## RbBe2P3O10 (C2/c), at 600 K
r2SCAN results
median free path (heat carriers): 2.1 nm
median speed (heat carriers): 2.3 km/s
median lifetime (heat carriers): 0.99 ps

## MnGa2O4 (manganese gallium oxide) (Fd-3m), at 600 K
r2SCAN+U results
median free path (heat carriers): 44 nm
median speed (heat carriers): 3.6 km/s
median lifetime (heat carriers): 10 ps

## Sr2MgBiSb (Cmc21), at 300 K
r2SCAN+rVV10 results
median free path (heat carriers): 29 nm
median speed (heat carriers): 1.6 km/s
median lifetime (heat carriers): 15 ps

## TaPd2 (Immm), at 300 K
r2SCAN results
median free path (heat carriers): 15 nm
median speed (heat carriers): 2.2 km/s
median lifetime (heat carriers): 7.5 ps

## KNb3O8 (potassium triniobate) (Cmcm), at 300 K
r2SCAN results
median free path (heat carriers): 10 nm
median speed (heat carriers): 2.5 km/s
median lifetime (heat carriers): 3.6 ps

## SrHgO2 (R-3m), at 300 K
r2SCAN results
median free path (heat carriers): 76 nm
median speed (heat carriers): 2.1 km/s
median lifetime (heat carriers): 38 ps

## SrTiSi2O7 (Cmcm), at 600 K
r2SCAN results
median free path (heat carriers): 1.7 nm
median speed (heat carriers): 3.1 km/s
median lifetime (heat carriers): 0.63 ps

## Zn3Al2SeS5 (R3), at 600 K
r2SCAN results
median free path (heat carriers): 91 nm
median speed (heat carriers): 2.7 km/s
median lifetime (heat carriers): 30 ps

## Ba4AlSbO8 (Cmmm), at 600 K
r2SCAN results
median free path (heat carriers): 21 nm
median speed (heat carriers): 2.6 km/s
median lifetime (heat carriers): 5.6 ps

## MgMnO3 (Pnma), at 300 K
r2SCAN+U results
median free path (heat carriers): 33 nm
median speed (heat carriers): 4.6 km/s
median lifetime (heat carriers): 6.1 ps

## AlSiTe (R-3m), at 300 K
r2SCAN+rVV10 results
median free path (heat carriers): 100 nm
median speed (heat carriers): 2.5 km/s
median lifetime (heat carriers): 53 ps

## monoclinic indium(II) selenide, at 600 K
r2SCAN+rVV10 results
median free path (heat carriers): 19 nm
median speed (heat carriers): 1.8 km/s
median lifetime (heat carriers): 9.7 ps